SrSc₃Zn₂ (space group No. 123) was studied in DFT-PBEsol (remark: without LO-TO splitting), where its highest zone-center phonon equals 203 cm⁻¹.

YV₂Ga₂ (space group No. 139) (pressure: 10 GPa) was studied in DFT-PBEsol (remark: without LO-TO splitting), where its highest zone-center phonon equals 306 cm⁻¹.

ordered In₀.₂Al₀.₈P₀.₆As₀.₄ (space group No. 119) (cell parameters taken from InGa₄P₃As₂) was studied in DFT-PBEsol (remark: without LO-TO splitting), where its highest zone-center phonon equals 445 cm⁻¹.

Within DFT-PBEsol, Ca₂OsO₆ (space group No. 147) (cell parameters taken from Sr₂OsO₆) (remark: without LO-TO splitting) is found to have a highest zone-center phonon of 786 cm⁻¹.